Computed values

trigonal Hf2ZrSeTe5 [P3m1] / r²SCAN+rVV10 / DOS within ~0.4 eV of EF: 0.185 states/eV per atom